Simulation summary

According to optB86b-vdW, trigonal Nb₂InCS₂ in P-3m1 has a calculated density of 5.90 g/cm³, a decomposition energy (negative if stable) of 26 meV atom⁻¹ and a density of states at the Fermi level of 0.43 per eV per atom.

According to r2SCAN, hexagonal Al₃Pd₂Y in P6/mmm has a calculated density of 6.08 g/cm³, a decomposition energy (negative if stable) of -35 meV atom⁻¹, a cohesive energy of 4.76 eV/atom and a density of states at the Fermi level of 0.38 per eV per atom.

According to r2SCAN+rVV10, tetragonal SnMgLi₂Se₄ in I-42m has a calculated density of 3.90 g/cm³, a decomposition energy (negative if stable) of -5 meV atom⁻¹ and a cohesive energy of 3.49 eV/atom. As measured, SnMgLi2Se4 (orthorhombic) has a density of 3.867 g/cm³ (calculated from X-ray cell).

According to r2SCAN+rVV10, TlCl in Cmmm has a calculated density of 6.60 g/cm³, a decomposition energy (negative if stable) of 34 meV atom⁻¹ and a cohesive energy of 3.01 eV/atom. In experiments on TlCl (Pm-3m), the cohesive energy is 121.7 kcal/mol. In experiments on TlCl (cubic, Pm-3m), the density is 7 g/cm³ (293 K).

According to r2SCAN+rVV10, monoclinic InHg₂NaO₄ in C2/m has a calculated density of 8.34 g/cm³, a decomposition energy (negative if stable) of 33 meV atom⁻¹ and a cohesive energy of 3.24 eV/atom.

At the r2SCAN level, Zr3Re2In in P4/mmm shows a calculated density of 10.90 g/cm³, a decomposition energy (negative if stable) of 28 meV atom⁻¹ and a density of states at the Fermi level of 0.55 per eV per atom.

According to r2SCAN+rVV10, orthorhombic SbAsO₃ in Pbca has a calculated density of 5.01 g/cm³, a decomposition energy (negative if stable) of 32 meV atom⁻¹ and a cohesive energy of 4.24 eV/atom.

At the r2SCAN level, orthorhombic CoScB₂ in Pnma shows a calculated density of 5.20 g/cm³, a decomposition energy (negative if stable) of 28 meV atom⁻¹, a cohesive energy of 5.95 eV/atom and a density of states at the Fermi level of 0.21 per eV per atom.

At the r2SCAN level, hexagonal Ti₂B₂O in P-6m2 shows a calculated density of 4.89 g/cm³, a decomposition energy (negative if stable) of 67 meV atom⁻¹, a cohesive energy of 6.64 eV/atom and a density of states at the Fermi level of 0.11 per eV per atom.

At the r2SCAN+rVV10 level, cubic ScAuRb₂I₆ in Fm-3m shows a calculated density of 4.92 g/cm³, a decomposition energy (negative if stable) of 118 meV atom⁻¹ and a cohesive energy of 3.01 eV/atom.

According to r2SCAN, orthorhombic NbNi₂BO₆ in Pnma has a calculated density of 5.42 g/cm³, a decomposition energy (negative if stable) of -18 meV atom⁻¹ and a cohesive energy of 6.06 eV/atom.

At the r2SCAN+rVV10 level, In2SiF6 in Fm-3m shows a calculated density of 4.26 g/cm³ and a cohesive energy of 4.47 eV/atom.

According to PBE, hexagonal AlSrLi in P-6m2 has a calculated density of 2.38 g/cm³, a decomposition energy (negative if stable) of 119 meV atom⁻¹, a cohesive energy of 2.25 eV/atom and a density of states at the Fermi level of 1.19 per eV per atom.

According to PBEsol, trigonal Pt₄Ba₂Sb₂S in P-3m1 has a calculated density of 10.36 g/cm³ and a density of states at the Fermi level of 0.26 per eV per atom.

At the LDA level, ZnC2 in P-3m1 shows a calculated density of 4.61 g/cm³ and a density of states at the Fermi level of 0.08 per eV per atom.

At the r2SCAN level, monoclinic Pd₂RhScH₂ in C2 shows a calculated density of 9.02 g/cm³, a decomposition energy (negative if stable) of 23 meV atom⁻¹, a cohesive energy of 4.28 eV/atom and a density of states at the Fermi level of 0.19 per eV per atom.

At the r2SCAN+rVV10 level, rhombohedral TiPbO₃ in R-3c shows a calculated density of 8.33 g/cm³, a decomposition energy (negative if stable) of 19 meV atom⁻¹ and a cohesive energy of 5.90 eV/atom. When TiPbO3 (tetragonal, P4mm) is measured, the density is 7.94 g/cm³ (calculated from crystal structure).

According to r2SCAN, cubic HgMg₃ in Pm-3m has a calculated density of 5.47 g/cm³, a cohesive energy of 1.54 eV/atom and a density of states at the Fermi level of 0.348 per eV per atom.

At the r2SCAN level, tetragonal V₃Ca₂CsO₁₀ in P4/mmm shows a calculated density of 4.35 g/cm³, a decomposition energy (negative if stable) of 118 meV atom⁻¹ and a cohesive energy of 5.71 eV/atom.

At the r2SCAN level, triclinic TaTiH₇As₄O₁₈ in P1 shows a calculated density of 3.99 g/cm³.

According to PBE, KPd3As4 in P6/mmm has a calculated density of 5.09 g/cm³, a decomposition energy (negative if stable) of 148 meV atom⁻¹, a cohesive energy of 3.23 eV/atom and a density of states at the Fermi level of 0.50 per eV per atom.

According to r2SCAN+rVV10, trigonal Bi₂NdNa₃ in P-3m1 has a calculated density of 6.14 g/cm³ and a decomposition energy (negative if stable) of 57 meV atom⁻¹.

At the r2SCAN level, trigonal Sn₂As₁₂P₇ in P-3 shows a calculated density of 4.76 g/cm³, a cohesive energy of 3.03 eV/atom and a density of states at the Fermi level of 0.20 per eV per atom.

At the r2SCAN+rVV10 level, tetragonal ScSrAs in I4/mmm shows a calculated density of 4.43 g/cm³, a cohesive energy of 4.17 eV/atom and a density of states at the Fermi level of 0.538 per eV per atom.